According to PBE+rVV10L, TaAsBr (R3m, rhombohedral) has a density of electronic states g(E) within roughly 0.2 eV on either side of the Fermi level of 0.959 states/eV per atom and an average electron speed at the Fermi level of 2.100 10⁵ m/s.
At the WC level, a film, in (0001) orientation, of Co (thickness ≈ 14 Å, Pd substituted for the outermost Co) shows a density of electronic states g(E) within roughly 0.2 eV on either side of the Fermi level of 0.965 states/eV per atom, a spin polarization around the Fermi energy of -61.46 % and a maximum local spin moment of 1.763 Bohr magnetons.